Computed values

Crystal	Case	Functional	Remark	Result
bare (100) face of TiN	reaction Ru(tmm)(CO)3 → Ru(tmm)(CO)2* + CO* (Ru(tmm)(CO)3 = tricarbonyl(trimethylenemethane)ruthenium) at a full inhibitor layer of pinacolborane (bound by HBpin → HBpin*; 2.2 per nm²), less one molecule per cell,, 1.78 nm² supercell	optB88-vdW//r²SCAN+rVV10	not checked against measurements; an unconfirmed saddle; its electronic state is in doubt; the inhibitors move aside, over an unknown barrier	transition-state energy (relative to the separated reactants) -0.77 eV; activation barrier (from the adsorbed state) 0.52 eV; shift of the transition-state energy by the inhibitor (inhibited less uninhibited surface, each at its best site) -0.19 eV
a-HfO₂ with a surface OH coverage of 6.7 per nm²	reaction [C4H9S]* + HfCp(OMe)3 → OMe* + [C4H9S]Hf(C5H5)(OMe)2 (HfCp(OMe)3 = (cyclopentadienyl)trimethoxohafnium) at a full inhibitor layer of butanethiol (bound by BuSH + OH* → C4H9S* + H2O; 3.3 per nm²), 1.19 nm² supercell	ωB97M-V//r²SCAN+rVV10	not checked against measurements; one patch of a glass that a learned potential made	reaction energy (from the separated reactants to the separated products) 0.07 eV
amorphous SiO2 with 4.1 OH per nm²	reaction O-H* + Ru(EtCp)2 → O-Ru(EtCp)* + EtCpH (Ru(EtCp)2 = bis(ethylcyclopentadienyl)ruthenium) at a full inhibitor layer of (dimethylamino)dimethyl(3,3,3-trifluoropropyl)silane (bound by SiMe2(C2H4CF3)(NMe2) + H* → SiC5H10F3* + C2H7N; 2.1 per nm²), 1.45 nm² cell	HSE06-D3(BJ)//r²SCAN+rVV10	not checked against measurements; an unconfirmed saddle; one patch of a glass that a learned potential made; the slab has a lower form	transition-state energy (relative to the separated reactants) 2.44 eV; activation barrier (from the adsorbed state) 3.17 eV
bare W(110)	reaction [C11H26NSi]* + HfCp(NMe2)3 → NMe2* + [C11H26NSi]Hf(C5H5)(NMe2)2* (HfCp(NMe2)3 = (cyclopentadienyl)tris(dimethylamido)hafnium) at a full inhibitor layer of (dimethylamino)dimethyl(octyl)silane (bound by SiMe2(nOct)(NMe2) → SiC11H26N* + CH3*; 1.3 per nm²), 1.48 nm² cell	optB88-vdW//r²SCAN+rVV10	not checked against measurements; from a constrained structure, not a true saddle	transition-state energy (relative to the separated reactants) 3.68 eV; activation barrier (from the adsorbed state) 4.89 eV
bare Ru(0001) surface	reaction Hf(NMe2)4 → Hf(NMe2)3* + NMe2* (Hf(NMe2)4 = tetrakis(dimethylamido)hafnium) at a full inhibitor layer of (dimethylamino)dimethyl(octyl)silane (bound by SiMe2(nOct)(NMe2) → SiC12H28N* + ½ H2; 1.9 per nm²), less one molecule per cell,, 1.57 nm² supercell	r²SCAN+rVV10	the reference layer relaxed to a lower form	reacting Hf-N distance at the transition state 2.68 Å; reacting Hf-Ru distance at the transition state 3.13 Å; reacting N-Ru distance at the transition state 2.51 Å
bare Cu(111)	reaction Ru(C6H6)(chd) → C12H13Ru* + H* (by C-H scission; Ru(C6H6)(chd) = (benzene)(1,3-cyclohexadiene)ruthenium) at a full inhibitor layer of butanethiol (bound by BuSH → C4H9S* + ½ H2; 6.1 per nm²), 1.48 nm² cell, gas at 10 Pa	transition-state theory on r²SCAN+rVV10	not checked against measurements; a surface atom is drawn up, over an unknown barrier; from a constrained structure, not a true saddle; the final products' energy is unknown; with estimated vibrations	log10 of the net rate per site in s⁻¹, ignoring competing reactions (150 °C) -53.9; log10 of the net rate per site in s⁻¹, ignoring competing reactions (250 °C) -43.8; log10 of the net rate per site in s⁻¹, ignoring competing reactions (350 °C) -36.8